Task: estimate the GGA-PBEsol result for perovskite SrSnO3 ((001) film at 0% biaxial strain, space group Pnma, pseudocubic axes a ≤ b) (remark: the same calculation in r2SCAN+rVV10 missed its lab check; r2SCAN+rVV10 missed a lab check of how strain shifts anatase's soft mode).
Answer: soft-mode share of the ionic permittivity along a 0.22 and soft-mode share of the ionic permittivity along c 0.22

Task: estimate the DFT-LDA result for TiO2 in the rutile structure with Ca on 1 of the Ti sites and 1 O site left vacant in 8 formula units (lowest-energy config. found, stress = 0, SG Cm, ideal rutile axes, a ≤ b) (remark: the same calculation in r2SCAN+rVV10 missed its lab check; undoped rutile TiO2 comes out much too soft).
Answer: soft-mode share of the ionic permittivity along a 0.18 and soft-mode share of the ionic permittivity along b 0.18